Calculated properties

4H-SiC, Mg(Si)-C(i), 4H polytype, charge +1, Cs symmetry, local vibrational mode: the highest of 8, shared by the defect's Mg and C; HSE06 at r²SCAN's lattice; harmonic vibrational wavenumber: 1067 1/cm